formula & method & result \\
\hline
O* on the Ir(111)-supported Al monolayer & the mean of r2SCAN and BEEF-vdW & differential E$_{ad}$ of O (θ from 1/2 to 1 ML) -5.05 eV; energy to exchange the top two layers with adsorbed oxygen 1.3 eV/atom \\
oxygen on Ru(0001), after 3 L of O2 at 350 K & r2SCAN (VASP) & differential O adsorption energy at the final coverage -3.03 eV; average adsorption energy per O atom -3.01 eV \\
(11-22) GB in Ru interstitially doped with C at positions 2 and 3 & HSE06 (our DFT code, on a learned potential's structure, coarse mesh) & GB segregation energy E$_{seg}$ per defect -1.02 eV; boundary energy γ -0.53 J m⁻² \\
oxygen on +3%-strained Ti_ML/Re(0001) & HSE06 (our DFT code, free layers: 2, layers: 4, spin orbit: False) & energy of adsorption of oxygen at 1/4 ML surface coverage -6.94 eV; ΔΦ at 1/4 ML 0.12 eV \\
oxygen on a monolayer of Pd on Rh on Ir(111) & r2SCAN (our DFT code, cutoff ev: 520, free layers: 3, k points: 16, layers: 7, vacuum ang: 18) & energy of adsorption of oxygen at 1/4 ML surface coverage -1.17 eV; ΔΦ at 1/4 ML 0.74 eV \\
Mo Σ3(111) grain boundary with a vacancy at the loose site & r2SCAN meta-GGA & GB segregation energy E$_{seg}$ per defect -3.01 eV; boundary energy γ 2.086 J m⁻²; excess volume per unit grain boundary area 0.274 Å; resistance-area product 0.737 fΩ m² \\
Sn impurity occupying Si site 2 in layer 1 of an amorphous Ti$_{0.50}$Si$_{0.50}$ contact to Si (1 Ti and 4 Si neighbors, wide sample 9) & r2SCAN meta-GGA & excess volume introduced by the dopant 11.4 Å^3; energy retained once the dopant has been removed -0.047 eV; absolute residual ΔV after dopant removal 1.9 Å^3 \\
As impurity occupying Si site 7 in layer 2 of an amorphous Ti$_{0.50}$Si$_{0.50}$ contact to Si (2 Ti and 4 Si neighbors, wide sample 1) & r2SCAN (VASP, unrelaxed) & impurity segregation energy from the bulk -0.44 eV; ΔSBH for electrons -0.083 eV \\
B substituting for Si on the film side of the interface between Si and amorphous Ti$_{0.50}$Si$_{0.50}$ (sample 1, site 8, coordinated by 7 Ti and 1 Si) & HSE06 + spin-orbit coupling & impurity segregation energy from the bulk -0.94 eV; ΔSBH for electrons 0.076 eV \\
insertion of SiH(OH) into the H$_3$Si–OH bond & ωB97M-V (Psi4) & well depth of the reactant complex 33.79 kJ mol⁻¹ \\
Al substituting for Si on the film side of the interface between Si and amorphous Ti$_{0.50}$Si$_{0.50}$ (sample 6, site 1, coordinated by 2 Ti and 4 Si) & r2SCAN (VASP, unrelaxed) & impurity segregation energy from the bulk -1.10 eV; ΔSBH for electrons 0.190 eV \\
Sb for Si in plane 3 (site 2, with 2 Ge and 2 Si as neighbours) at a contact of amorphous Ti0.50(Si,Ge)0.50 on Si0.5Ge0.5, sample 12 & r2SCAN meta-GGA & excess volume introduced by the dopant 8.27 Å^3; energy retained once the dopant has been removed 0.00046 eV; absolute residual ΔV after dopant removal 0.042 Å^3 \\
S substituting for Si at site 1, coordinated by 3 Ge and 1 Si, in an amorphous Ti$_{0.50}$(Si,Ge)0.50 contact layer on Si$_{0.5}$Ge$_{0.5}$ (wide sample 1) & HSE06 (VASP, unrelaxed) & impurity segregation energy from the bulk -1.99 eV; ΔSBH for electrons -0.298 eV \\
O-doped Ir Σ5(210) GB (interstitial site 1) & r2SCAN meta-GGA & GB segregation energy E$_{seg}$ per defect -1.54 eV; boundary energy γ 0.13 J m⁻²; excess volume per unit grain boundary area 0.749 Å; resistance-area product 0.672 fΩ m² \\
Σ3(111) W GB with C inserted in cavity 1 & r2SCAN (our DFT code, on a learned potential's structure, mesh ang: 24) & GB segregation energy E$_{seg}$ per defect -2.66 eV; boundary energy γ 0.23 J m⁻² \\
O$_2$ on Rh(111) precovered with 1/2 ML O under -2% strain & r2SCAN (our DFT code) & E$_{act}$ (O$_2$ diss.) 0.42 eV; E$_{ads}$(O$_2$, dissociative) -1.26 eV; φ of the starting surface before O$_2$ is added 6.33 eV \\